Crystal	Symmetry	Case	Method	Result
BaMoN$_{2}$	P4/nmm	ISPIN = 1	r2SCAN	E$_{f}$ -0.64 eV per atom
CdIn$_{4}$Ni(102) surface	I4/mcm	ISPIN = 1	r2SCAN	WF 4.15 eV
Hf3Ti2Ge3	P63/mcm	-	PBEsol	V/N 17.2 Å³ per atom
strontium orthoplumbate	Pbam	-	r2SCAN+rVV10, averaged at 300 K	average effective mass of holes 3.39 m_e